Calculated properties

Compound & Space group & Functional & Result \\
\hline
BaPtSrZn & R3m, #160 & DFT (r2SCAN) & formation energy -0.6 eV per atom \\
BiHf2 & I4/mmm, #139 & r2SCAN+rVV10 & magnetization M 0.0 Bohr magnetons per atom \\